compound & system & functional & remark & result \\
\hline
bare Ru(0001) slab & bis(1-dimethylamino-2-propoxo)copper adsorbed, surface cell area 1.57 nm², p = 10 Pa & transition-state theory on r²SCAN+rVV10 & the adsorbed molecule has a nearly broken bond & log10 of the equilibrium fractional coverage by the intact molecule, ignoring reactions (250 °C) 0.0 \\
a-HfO2 with an OH site density of 6.7 sites/nm² & reaction O-H* + Hf(NMe2)4 → O-Hf(NMe2)3* + HNMe2 (Hf(NMe2)4 = tetrakis(dimethylamido)hafnium) at a full inhibitor layer of (dimethylamino)dimethyl(3,3,3-trifluoropropyl)silane (bound by SiMe2(C2H4CF3)(NMe2) + H* → SiC5H10F3* + C2H7N; 1.7 per nm²), less one molecule per cell,, surface cell area 1.19 nm², p = 10 Pa & transition-state theory on optB88-vdW//r²SCAN+rVV10 & not checked against measurements; from a constrained structure, not a true saddle; one patch of a glass that a learned potential made; the true top may be higher; with estimated vibrations & log10 of the net rate per site in s⁻¹, ignoring competing reactions (150 °C) 3.8; log10 of the net rate per site in s⁻¹, ignoring competing reactions (250 °C) 3.7; log10 of the net rate per site in s⁻¹, ignoring competing reactions (350 °C) 2.1 \\
AlN(0001), with NH2 on three in four of the top Al atoms and NH3 on the rest, carrying the product of N-H* + MoOF4 → N-MoOF3* + HF & reaction MoOF3* + H2 → MoHF3(OH)*, 1.00 nm² cell, gas at 10 Pa & transition-state theory on r²SCAN+rVV10 & not checked against measurements; the adsorbed and transition states count from slightly different forms of the surface; the polar slab has an unscreened field; the precursor's own reaction is doubtful; the reference surface relaxed to a lower form; with estimated vibrations & log10 of the prefactor of the reaction from the adsorbed state in s⁻¹ (250 °C) 10.2; log10 of the rate constant of the reaction from the adsorbed state in s⁻¹ (250 °C) -6.9 \\
methylated a-SiO2 slab modeling SiOCH, bearing 2.8 Si-CH3 groups and 1.4 OH groups per nm² & reaction O-H* + Ru(tmm)(CO)3 → O-Ru(CO)3(tmm·H)* (Ru(tmm)(CO)3 = tricarbonyl(trimethylenemethane)ruthenium) at a full inhibitor layer of 1,3-diisopropylimidazol-2-ylidene (bound by IiPr + H* → C9H17N2*; 0.7 per nm²), surface cell area 1.45 nm², p = 10 Pa & transition-state theory on rev-vdW-DF2//r²SCAN+rVV10 & not checked against measurements; one patch of a glass that a learned potential made; the product can fall back, so it assumes a further step that takes 1 s; the slab may have a lower form; with estimated vibrations & log10 of the net rate per site in s⁻¹, ignoring competing reactions (150 °C) -29.0; log10 of the net rate per site in s⁻¹, ignoring competing reactions (250 °C) -26.1; log10 of the net rate per site in s⁻¹, ignoring competing reactions (350 °C) -24.2 \\